Calculated properties

rev-vdW-DF2 predicts that the band of the C-O stretch of O bonded to C and Hf (mixed with the rock of CH3 bonded to C; the higher in wavenumber of 2 such; one mode per cell) at the reacting site after the step O-HfCl3* + iPrOH → O-HfCl2(OiPr)* + HCl (earlier: HfCl4 binds at O-H and loses Cl as HCl) on hydroxylated (101) face of α-cristobalite SiO2 with 4.9 OH nm⁻² present as single silanols (1.6 nm² cell) (remark: the product may have lower forms) has a mean bond length ⟨r⟩ of the stretching bonds of 1.427 Å.

DFT (PBEsol) predicts that the band of the Ga-F stretch of F bonded to Ga and W (mixed with the Zn-O stretch of OH bonded to two Zn; one mode per cell) at the reacting site before the step O-H* + O-WF5* → (O)2WF4* + HF (earlier: WF6 binds at O-H and loses F as HF) on InGaZnO4 (amorphous, surface OH: 6.9 nm⁻²) (1.2 nm² cell) (remark: one small patch, and a learned potential made the glass) has a mean bond length ⟨r⟩ of the stretching bonds of 1.967 Å.

DFT (PBEsol) predicts that the band of the C-C stretch of CH3 bonded to C (mixed with the rock of CH3 bonded to C; the higher in wavenumber of 2 such; one mode per cell) at the reacting site after the step N-H* + Hf(NEtMe)4 → N-Hf(NEtMe)3* + HNEtMe on NH2/H-terminated Si(100)-(2×1) (one of each per dimer, all NH2 on the same side of the dimer row) (1.2 nm² cell) (remark: the product may have lower forms) has a mean bond length ⟨r⟩ of the stretching bonds of 1.527 Å.

rev-vdW-DF2 predicts that the band of the Ru-C stretch of CH bonded to two C and Ru (mixed with the skeletal bend at CH bonded to two C and Ru; one mode per cell) at the reacting site after the step C5H5* → C5H4* + H* (earlier: Cp is adsorbed alone) on bare Ru(0001) (1.0 nm² cell) (remark: the product may have lower forms) has a mean bond length ⟨r⟩ of the stretching bonds of 2.110 Å.

rev-vdW-DF2 predicts that the band of the antisymmetric C-H stretch of CH3 bonded to C (2 modes per cell) at the reacting site after the step Ru(EtCp)2 → C14H17Ru* + H* (Ru(EtCp)2 dissociates at a C-H bond of an ethyl's CH3) on clean (111) surface of iridium (1.0 nm² cell) (remark: the product may have lower forms) has a mean bond length ⟨r⟩ of the stretching bonds of 1.103 Å.

rev-vdW-DF2 predicts that the band of the O-H stretch of hydrogen-bonded OH bonded to two Al (the higher in wavenumber of 2 such; one mode per cell) at the reacting site before the step O-SiMe3* + TiCl4 → O-TiCl3* + SiMe3Cl (earlier: SiMe3(NMe2) binds at O-H and loses NMe2 as HNMe2) on hydroxylated α-Al2O3(0001), with 15.3 bridging OH per nm² (1.4 nm² cell) has a mean bond length ⟨r⟩ of the stretching bonds of 0.967 Å.

DFT (PBEsol) predicts that the band of the Mo-O stretch of O bonded to Mo (one mode per cell) at the reacting site after the step O-H* + O-MoO2Cl* → (O)2MoO2* + HCl (earlier: MoO2Cl2 binds at O-H and loses Cl as HCl) on hydroxylated monoclinic HfO2(001), with 7.6 bridging OH per nm² (1.1 nm² cell) (remark: the product may have lower forms) has a mean bond length ⟨r⟩ of the stretching bonds of 1.685 Å.

r2SCAN+rVV10 gives the band of the Hf-N stretch of NH2 bonded to Hf (one mode per cell) at the reacting site before the step N-Hf(NH2)(NEtMe)2* + NH3 → N-Hf(NH2)2(NEtMe)* + HNEtMe (earlier: Hf(NEtMe)4 binds at N-H and loses NEtMe as HNEtMe, then NH3 replaces the grafted group's NEtMe with NH2, releasing HNEtMe) on β-phase Si3N4 (0001) surface with areal densities of 6.0 NH2/nm² and 6.0 NH/nm² (1.5 nm² cell) a mean bond length ⟨r⟩ of the stretching bonds of 2.102 Å and a Cartesian force constant of the bonded pair projected onto the bond axis of 13.5 eV/Å².